Calculated properties

According to DFT (r2SCAN), a neutral missing Ca atom (v(Ca)) in tetragonal Ca₂Ir₄Ga₃Al [P-4m2] (30-atom cell) has a mean outward shift of the defect site's first shell of neighbours of -0.020 Å and a largest shift of a host atom of 0.079 Å.
At the PBEsol+D3(BJ)+U+SOC level, rhombohedral KPrS₂ [R-3m] shows a net moment of 0.48 μB per atom.
According to DFT (PBEsol), a neutral missing S atom (v(S)) (next to 5 Pb and 1 Sn) in monoclinic Pb₆CdSnS₈ [P2/m] (32-atom cell, from the pure elements) has a defect formation energy of 2.11 eV.
According to r2SCAN+D3(BJ), monoclinic TaMo₂S₆ [Cm] has a density of states within about 0.2 eV of the Fermi level of 0.275 states/eV per atom.
At the DFT (PBEsol) level, Cr on the Rh site (Cr(Rh)) in rhombohedral NaRhSe₂ [R-3m] (1 in 7) shows a net spin moment of the cell of 3 μB and a largest spin moment on one atom of 2.717 μB.
At the DFT (r2SCAN) level, the tetragonal V₅W₂Cr(1 0 0) surface [I4/mmm] (10.6 Å film) shows a surface energy of 2.95 J/m².
According to DFT (PBEsol), orthorhombic Sr₂Pd₄Zn₅ [Fmmm] has a density of states within about 0.4 eV of the Fermi level of 0.363 states/eV per atom.
According to vdW-DF3-opt2, the tetragonal CaRu₂GeAs(1 0 0) surface [I4mm] (8.4 Å film) has a density of states within about 0.2 eV of the Fermi level of 0.814 states/eV per atom.